First-principles data

L12 CoPt3, -1% uniaxial strain along [001] / LDA+SOC / electronic density of states near the Fermi level (within about 0.2 eV) 1.414 states/eV per atom / largest atomic spin magnetic moment 1.718 Bohr magnetons / maximum on-site orbital magnetic moment (absolute value) 0.055 Bohr magnetons; vs lab value: unstrained CoPt3 (L1_2 ordered, Pm-3m): ordered moment 1.64 μB (for Co, bulk, chemically ordered, polarized neutron scattering)